Computed values

Crystal; Symmetry; Functional; ΔHf [eV atom⁻¹]
Cd2In2O5; P63/mmc, No. 194; GGA-PBE; -1.27